DFT results

* fluorinated monoclinic HfO₂(1̄11) with 18.3 × 10¹⁴ F atoms/cm², recoil ejection of O from the surface, kick 25° from the outward normal at a random open azimuth to the O atom, which has 3 O-Hf bonds to the surface and lies 1.84 Å below the highest atom, 1.31 nm² cell at 0 K: r2SCAN (remark: not checked against measurements) unrelaxed binding energy of O (cost of removal as a neutral atom, all atoms fixed) 9.90 eV
* gaseous Zn(SMe)⁺, singlet, cation of: (methanethiolato)zinc: ωB97X-D3(BJ) distance between the zinc and sulfur atoms 2.147 Å
* a 4-layer stack of WSe2 in AbA CaC AcA CaC stacking, sites lettered from the bottom, anions in capitals: rev-vdW-DF2 with spin-orbit coupling (remark: not checked against measurements) atom-averaged electrostatic potential of layer 2 minus that of layer 1 (counting from the bottom) 60.2 mV, atom-averaged electrostatic potential of layer 3 minus that of layer 2 (counting from the bottom) 0.5 mV, atom-averaged electrostatic potential of layer 4 minus that of layer 3 (counting from the bottom) -9.3 mV
* a free-standing (110) film of 5 cation layers cut from α-PbO2-type (Pbcn) TiO2, indexed on a 4.5 × 5.5 × 4.9 Å cell, bare: r2SCAN+rVV10 (remark: not checked against measurements) cation Bader charge averaged over cation layer 1 on both sides (layer 1 = outermost) 2.30 e, cation Bader charge averaged over cation layer 2 on both sides (layer 1 = outermost) 2.35 e, cation Bader charge averaged over cation layer 3 on both sides (layer 1 = outermost) 2.36 e